With r²SCAN shifted to the HSE06 gap, we obtain for RbRhF<sub>5</sub> [Imma] an index of refraction along a at a wavelength of 589 nm of 1.69, a refractive index along the b axis at 589 nm of 1.69 and a refractive index n in the crystallographic c direction at λ = 589 nm of 1.70.

With r²SCAN+U, we obtain for CrSnO(BO<sub>3</sub>) [Pnma] a principal EFG component V<sub>zz</sub> at the B site of 2.47 ×10²¹ V/m², an asymmetry parameter of the electric field gradient at B of 0.05, a B NQCC (absolute value) of 2.43 MHz and a highest-frequency B NQR line of 1.21 MHz.

With r²SCAN+U, we obtain for ZnVSi<sub>2</sub>O<sub>6</sub> [C2/c] a 11 component of the elastic stiffness tensor in Voigt notation of 171 GPa, a 12 component of the elastic stiffness tensor in Voigt notation of 79.0 GPa, a 13 component of the elastic stiffness tensor in Voigt notation of 58.7 GPa, a 22 component of the elastic stiffness tensor in Voigt notation of 149 GPa, a 23 component of the elastic stiffness tensor in Voigt notation of 74.8 GPa and a 33 component of the elastic stiffness tensor in Voigt notation of 303 GPa.

Calculations on TaFe2Ni9 [P4/mmm] with r²SCAN yield a magnitude of the Fe spin magnetic moment with spin-orbit coupling of 3.27 μ_B.

With r²SCAN, we obtain for Lu2Mo3O12 [Pbcn] a mean Bader effective charge Q<sub>B</sub> of Lu of 2.32 e, a mean Bader effective charge Q<sub>B</sub> of Mo of 2.78 e and a mean Bader effective charge Q<sub>B</sub> of O of -1.08 e.

Calculations on MgRh<sub>2</sub>Zn<sub>8</sub> [C2/m] with r²SCAN yield a spectral position of the reflectivity minimum of 470 nm and a reflectivity at the bottom of the spectral dip of 52 %.

Calculations on KTlAg<sub>2</sub>I<sub>4</sub> [I222] with r²SCAN shifted to the HSE06 gap + spin-orbit coupling yield a computed absorption edge offset above E<sub>g</sub> of 0.42 eV, a photon energy at which the direct absorption coefficient reaches 10 μm⁻¹ of 3.33 eV, a coefficient of direct absorption for 589 nm light of 0.00 per μm and a photovoltaic efficiency limit of a 0.5 μm film from direct optical transitions of 4.8 %.

With r²SCAN, we obtain for AuAl<sub>7</sub> [Fm-3m] a principal EFG component V<sub>zz</sub> at the Au site of 0.00 ×10²¹ V/m².